- ZnKP (space group P63/mmc), -1% biaxial strain parallel to (0001): PBE lowest optical phonon frequency at Γ (imaginary shown as negative) 56.12 cm-1
- NaInF4 (space group R-3m): PET-MAD-S 1.6 (machine-learned potential) lowest optical phonon frequency at Γ (imaginary shown as negative) 117.1 cm-1
- Pd2LaAs2 (space group I4/mmm): LDA lowest optical phonon frequency at Γ (imaginary shown as negative) 35.20 cm-1
- CsNaPb2Cl6 (space group P4/mmm): PBE (remark: doubtful) lowest optical phonon frequency at Γ (imaginary shown as negative) -326.0 cm-1
- BiCu2Br (space group P-6m2): PET-OMat-S (machine-learned potential) lowest optical phonon frequency at Γ (imaginary shown as negative) -25.67 cm-1
- CoIrSi2 (space group Pmn21): SevenNet-0 (machine-learned potential) lowest optical phonon frequency at Γ (imaginary shown as negative) 80.87 cm-1
- Pd3Co3Mg2C2 (space group P-4m2): MACE-MPA-0 (machine-learned potential) lowest optical phonon frequency at Γ (imaginary shown as negative) 24.36 cm-1
- VNbC2 (space group P4/mmm): PET-MAD-S 1.6 (machine-learned potential) lowest optical phonon frequency at Γ (imaginary shown as negative) 130.1 cm-1
- SnSiO4 (space group Cmmm), +2% biaxial strain parallel to (001): rigid-ion Morse (force field) lowest optical phonon frequency at Γ (imaginary shown as negative) -202.4 cm-1
- CoBC (space group P-6m2): MACE-MPA-0 (machine-learned potential) lowest optical phonon frequency at Γ (imaginary shown as negative) -166.4 cm-1
- HgCd2Mg2Te5 (space group R3m): PET-MAD-S 1.6 (machine-learned potential) lowest optical phonon frequency at Γ (imaginary shown as negative) 14.77 cm-1
- Sc2Ru3Pd3C2 (space group P-4m2): PBE lowest optical phonon frequency at Γ (imaginary shown as negative) 67.18 cm-1
- TaNb (space group P4/mmm), same cell size and shape as HfTa: MACE-MPA-0 (machine-learned potential) lowest optical phonon frequency at Γ (imaginary shown as negative) 83.59 cm-1
- Cu2ClBr (space group P3m1): PET-MAD-S 1.6 (machine-learned potential) lowest optical phonon frequency at Γ (imaginary shown as negative) 19.09 cm-1
- open-framework Si (Si24) (space group Cmcm), -2.25% biaxial strain in the (001) plane: r2SCAN lowest optical phonon frequency at Γ (imaginary shown as negative) 57.46 cm-1
- SnZrSr2S6 (space group P-3m1): MACE-MPA-0 (machine-learned potential) lowest optical phonon frequency at Γ (imaginary shown as negative) -111.1 cm-1